(0001) hexagonal SnNbS2 surface (P6_3/mmc, hexagonal); r²SCAN+rVV10; γ_surf 0.60 J/m^2
(20-21) trigonal MnFe6Ge2 surface (P-3m1, trigonal); DFT (r2SCAN); γ_surf 2.01 J/m^2
SnBi4As3 (R3m), (20-25) surface; DFT (r2SCAN); γ_surf 0.26 J/m^2
(110) monoclinic Tl2Sb2O(PO4)2 surface (Cm, monoclinic); DFT (r2SCAN); γ_surf 0.10 J/m^2
(21-2) triclinic Sc7Ti4N12 surface (P-1, triclinic); DFT (r2SCAN); γ_surf 1.27 J/m^2
(010) orthorhombic AlSiCN surface (Pmn2_1, orthorhombic); DFT (r2SCAN); γ_surf 2.34 J/m^2
rhombohedral FeO(OH) (R3m, rhombohedral), (11-20) face; r²SCAN+rVV10; γ_surf 1.23 J/m^2 [experiment: FeO(OH) (lepidocrocite (γ), Cmcm): mean surface energy = 0.62 J/m² (surface enthalpy, unhydrated surface)]
(010) orthorhombic Ba6Zn2Ga surface (Fmmm, orthorhombic); r²SCAN+rVV10; γ_surf 0.31 J/m^2
tetragonal scheelite BiVO4 (I41/a), (114) surface; r²SCAN+rVV10; γ_surf 0.70 J/m^2
(01-18) rhombohedral La2GaAlO6 surface (R-3, rhombohedral); DFT (r2SCAN); γ_surf 1.44 J/m^2
(110) cubic YMgAu4 surface (F-43m, cubic); DFT (r2SCAN); γ_surf 0.82 J/m^2
CdSbAs (I212121), (010) surface; DFT (r2SCAN); γ_surf 0.47 J/m^2
(10-17) rhombohedral Rb4Pt3S5 surface (R3c, rhombohedral); DFT (r2SCAN) (remark: may be polar); γ_surf 0.36 J/m^2
TaV2P (Cmcm), (021) surface; DFT (r2SCAN); γ_surf 2.88 J/m^2
(001) tetragonal RbPd2P2 surface (P4/mmm, tetragonal); DFT (r2SCAN); γ_surf 0.31 J/m^2
(101) orthorhombic Hf2Al3 surface (Fdd2, orthorhombic); DFT (r2SCAN); γ_surf 1.93 J/m^2